| Compound | Space group | System | Method | Strain energy E_s [meV/atom] | Mean in-plane stress (negative in compression) [GPa] |
|---|---|---|---|---|---|
| CoNi2Si6 | No. 164 | ε_biax = -1.5% in the (0001) plane | PET-OMat-S (machine-learned potential) | 4.296 | -3.548 |
| ordered GaTe0.5Se0.25S0.25 | No. 156 | ε_biax = +1.2% in the (0001) plane | DFT-LDA | 2.267 | 1.163 |